{"formula": "Ga5AsSb4", "sg": "I-4", "case": "(100) surface, 9.5 Å film", "xc": "MACE-MPA-0 (machine-learned potential)", "surface formation energy [J/m2]": 0.6}
{"formula": "CoCuMoNi", "sg": "I-4m2, No. 119", "case": "(100) surface, 7.2 Å slab", "xc": "PET-OMAD-S (machine-learned potential)", "surface formation energy [J/m2]": 2.6}
{"formula": "C2SiTi", "sg": "P6_3mc, No. 186", "case": "(11-20) surface, 8.1 Å slab", "xc": "DFT-PBE", "remark": "doubtful: it includes the strain energy of another functional's geometry", "surface formation energy [J/m2]": 2.0}
{"formula": "MgNi2P", "sg": "Pnma", "case": "(100) surface, 12.8 Å film", "xc": "DFT-r2SCAN", "remark": "doubtful: it includes the strain energy of another functional's geometry", "surface formation energy [J/m2]": 1.5}
{"formula": "antifluorite K2S", "case": "(111) surface, 4.2 Å slab", "xc": "DFT (LDA)", "surface formation energy [J/m2]": 0.2}
{"formula": "AgTi2", "sg": "I4/mmm, No. 139", "case": "(001) surface, 18.1 Å slab", "xc": "DFT-PBE", "surface formation energy [J/m2]": 2.7}
{"formula": "CNNb2", "sg": "P3m1, No. 156", "case": "(11-20) surface, 8.3 Å slab", "xc": "PET-MAD-S 1.6 (machine-learned potential)", "surface formation energy [J/m2]": 1.8}
{"formula": "low cristobalite (O2Si)", "case": "(001) surface, 5.3 Å slab", "observed": "O2Si (phase not stated): mean surface energy = 0.3 J/m²", "xc": "DFT-PBE", "remark": "doubtful: it includes the strain energy of another functional's geometry", "surface formation energy [J/m2]": 1.9}
{"formula": "iridarsenite (As2Ir)", "case": "(010) surface, 6.1 Å slab", "xc": "MACE-MPA-0+D3(BJ) (machine-learned potential)", "surface formation energy [J/m2]": 1.7}
{"formula": "zinc-blende HgSe", "case": "(110) surface, 4.4 Å slab", "xc": "SevenNet-l3i5 (machine-learned potential)", "surface formation energy [J/m2]": 0.1}
{"formula": "AlAs3GaIn", "sg": "P3m1, No. 156", "case": "(11-20) surface, 8.3 Å slab", "xc": "DFT (LDA)", "remark": "doubtful: it includes the strain energy of another functional's geometry", "surface formation energy [J/m2]": 0.7}
{"formula": "Ga8LaNa", "sg": "C2/m, No. 12", "case": "(010) surface, 8.9 Å slab", "xc": "PET-OMAD-S (machine-learned potential)", "surface formation energy [J/m2]": 0.7}
{"formula": "ordered SnS0.2Se0.8", "sg": "R-3m, No. 166", "case": "(11-20) surface, 6.3 Å slab", "xc": "PET-OMAD-S (machine-learned potential)", "surface formation energy [J/m2]": 0.5}
{"formula": "L12 Co3Ti", "case": "(111) surface, 6.1 Å slab", "xc": "DFT-PBEsol", "surface formation energy [J/m2]": 2.6}
{"formula": "ordered Ge0.5Si0.5O2", "sg": "C222_1, No. 20", "case": "(110) surface, 15.0 Å slab", "xc": "DFT-PBE", "remark": "doubtful: it includes the strain energy of another functional's geometry", "surface formation energy [J/m2]": 1.0}
{"formula": "ordered Cd0.5Zn0.5Te", "sg": "P3m1, No. 156", "case": "(11-20) surface, 6.8 Å slab", "xc": "PET-MAD-S 1.6 (machine-learned potential)", "surface formation energy [J/m2]": 0.3}